First-principles data

r²SCAN+rVV10 and r²SCAN run on ZnInAlTeSe3 (P1, triclinic) finished: frequency of the most intense IR-active phonon = 336 cm-1, highest infrared intensity among the vibrational modes = 329 km/mol, total intensity of the IR-active modes = 1618 km/mol, highest LO frequency of the IR-active modes = 373 cm-1
r2SCAN meta-GGA run on yttrium oxyfluoride (Pnma, orthorhombic) finished: frequency of the most intense IR-active phonon = 264 cm-1, highest infrared intensity among the vibrational modes = 403 km/mol, total intensity of the IR-active modes = 1783 km/mol, highest LO frequency of the IR-active modes = 591 cm-1
r2SCAN meta-GGA run on YSnF7 (P21, monoclinic) finished: frequency of the most intense IR-active phonon = 563 cm-1, highest infrared intensity among the vibrational modes = 374 km/mol, total intensity of the IR-active modes = 2582 km/mol, highest LO frequency of the IR-active modes = 646 cm-1
r2SCAN meta-GGA run on chalcopyrite magnesium silicon phosphide (I-42d, tetragonal) finished: frequency of the most intense IR-active phonon = 481 cm-1, highest infrared intensity among the vibrational modes = 908 km/mol, total intensity of the IR-active modes = 1927 km/mol, highest LO frequency of the IR-active modes = 521 cm-1
r2SCAN meta-GGA run on CdPtF6 (R-3, rhombohedral) finished: frequency of the most intense IR-active phonon = 559 cm-1, highest infrared intensity among the vibrational modes = 884 km/mol, total intensity of the IR-active modes = 1707 km/mol, highest LO frequency of the IR-active modes = 636 cm-1
r²SCAN and HSE06 run on La6RhO12 (R-3, rhombohedral) finished: frequency of the most intense IR-active phonon = 317 cm-1, highest infrared intensity among the vibrational modes = 6601 km/mol, total intensity of the IR-active modes = 23461 km/mol, highest LO frequency of the IR-active modes = 614 cm-1
PBEsol+U run on Cs2NbF6 (C2/m, monoclinic) finished: frequency of the most intense IR-active phonon = 496 cm-1, highest infrared intensity among the vibrational modes = 622 km/mol, total intensity of the IR-active modes = 2218 km/mol, highest LO frequency of the IR-active modes = 587 cm-1
r2SCAN meta-GGA run on SnGe2Si (I-42d, tetragonal) finished: frequency of the most intense IR-active phonon = 351 cm-1, highest infrared intensity among the vibrational modes = 13.1 km/mol, total intensity of the IR-active modes = 65.4 km/mol, highest LO frequency of the IR-active modes = 391 cm-1
r²SCAN+rVV10 and r²SCAN run on SrGa2Te4 (Cccm, orthorhombic) finished: frequency of the most intense IR-active phonon = 181 cm-1, highest infrared intensity among the vibrational modes = 457 km/mol, total intensity of the IR-active modes = 1293 km/mol, highest LO frequency of the IR-active modes = 224 cm-1
r²SCAN+rVV10 and r²SCAN run on ZrSeS2 (P21/m) finished: frequency of the most intense IR-active phonon = 239 cm-1, highest infrared intensity among the vibrational modes = 533 km/mol, total intensity of the IR-active modes = 836 km/mol, highest LO frequency of the IR-active modes = 530 cm-1
r2SCAN meta-GGA run on LaAg2BiS4 (P2/m, monoclinic) finished: frequency of the most intense IR-active phonon = 121 cm-1, highest infrared intensity among the vibrational modes = 988 km/mol, total intensity of the IR-active modes = 4779 km/mol, highest LO frequency of the IR-active modes = 260 cm-1
r2SCAN meta-GGA run on hafnium(IV) nitride (C2/m, monoclinic) finished: frequency of the most intense IR-active phonon = 257 cm-1, highest infrared intensity among the vibrational modes = 5868 km/mol, total intensity of the IR-active modes = 15389 km/mol, highest LO frequency of the IR-active modes = 762 cm-1
r²SCAN+rVV10 and HSE06 run on Y4MnSe7 (Cm, monoclinic) finished: frequency of the most intense IR-active phonon = 166 cm-1, highest infrared intensity among the vibrational modes = 689 km/mol, total intensity of the IR-active modes = 4340 km/mol, highest LO frequency of the IR-active modes = 253 cm-1
r²SCAN+U run on CoAsO4 (I41md) finished: frequency of the most intense IR-active phonon = 717 cm-1, highest infrared intensity among the vibrational modes = 1373 km/mol, total intensity of the IR-active modes = 4270 km/mol, highest LO frequency of the IR-active modes = 846 cm-1
r2SCAN meta-GGA run on YBO3 (Cmcm) finished: frequency of the most intense IR-active phonon = 997 cm-1, highest infrared intensity among the vibrational modes = 899 km/mol, total intensity of the IR-active modes = 4711 km/mol, highest LO frequency of the IR-active modes = 1201 cm-1
r²SCAN+U and HSE06 run on BaMnP2O7 (P-1, triclinic) finished: frequency of the most intense IR-active phonon = 1058 cm-1, highest infrared intensity among the vibrational modes = 1125 km/mol, total intensity of the IR-active modes = 7012 km/mol, highest LO frequency of the IR-active modes = 1257 cm-1